{"compound": "interstitial H near the interfaces of SiO2 on 4H-SiC(0001) and (000-1)", "system": "depth 3.1 Å in the amorphous SiO2 from interface 2 with the C-face (000-1) 4H-SiC, bonds to 1 O when charged +1, to 1 O when charged -1", "method": "TASK", "remark": "one site in one model; its rebonding leaves an atom further out short of a bond; the H stays a proton, with its electrons on the stack's own atoms; the same calculation in HSE06 missed its lab check", "0/-1 trap level above the valence band edge of 4H-SiC [eV]": 1.57}